First-principles data

We ran r2SCAN on CGe<sub>2</sub>Si<sub>2</sub>Sn (space group Pc, no. 7) (2/2 SL) and found that its mean nearest-neighbour distance of Ge is 2.254 angstrom and its mean nearest-neighbour distance of Si is 2.145 angstrom.